Crystal, System, Method, E_vac − E_VBM [eV]
RbCrVCl6, "(11-20) film, about 9 Å thick", SOGGA, 4.78